Computed values

- ordered Cd0.6Zn0.4Te (Imm2, #44): r2SCAN meta-GGA a-axis length 4.496 angstrom, b-axis length 22.66 angstrom, lattice constant c 6.363 angstrom, density 5.666 g/cm³, mean nearest-neighbor separation 2.717 angstrom, mean Cd–neighbor distance (4 nearest neighbors) 2.826 angstrom
- CdI2-type MgCl2, nanosheet, 1 layer: PBE+D3(BJ) formation enthalpy -1.95 eV/atom
- osmium silicide OsSi (R3, #146), neutral silicon-on-osmium antisite (Si_Os) (13-fold site), under +1% of biaxial strain in the (111) plane, 32-atom cell: revTPSS (remark: doubtful: the moment doesn't fit the electron count, so bands are partly filled on this k-mesh) total spin magnetic moment of the cell 0.941 μB, largest single-site spin moment (m_max) 0.081 μB
- vanadium tungsten nitride VWN2 (Imm2, #44): r2SCAN meta-GGA a-axis length 2.813 angstrom, b-axis length 5.489 angstrom, lattice constant c 4.853 angstrom, density 11.65 g/cm³, mean nearest-neighbor separation 2.112 angstrom, minimum nearest-neighbour distance 2.110 angstrom
- ordered In0.5Ga0.5N (P3m1, #156), neutral nitrogen vacancy defect (Vac_N) (site 3 of 6), 36-atom cell, from the pure elements: DFT (PBE) formation energy 1.11 eV
- HfNbCN (R3m, #160), neutral niobium vacancy defect (Vac_Nb), 28-atom cell, from the pure elements: PET-OMat-S (machine-learned potential) formation energy 3.07 eV
- CSi3 (P3m1, #156), boron substitutional on silicon (B_Si) (site 6 of 6), 1 in 24: GFN1-xTB (tight binding) (remark: doubtful: the average over energy may be far from the value at the Fermi level itself, and can even change the other way) density of electronic states g(E) within roughly 0.4 eV on either side of the Fermi level 0.095 states/eV per atom
- Tl3Al3P3SbAs2 (P31m, #157), neutral arsenic-on-thallium antisite (As_Tl) (next to 1 As and 3 P), 36-atom cell, from the pure elements: SevenNet-0 (machine-learned potential) formation energy -0.06 eV